First-principles data

At the PBEsol level, CdHgSTe in R3m, rhombohedral (remark: doubtful: it includes the strain energy of another functional's geometry) shows a formation energy of -0.3 eV/atom.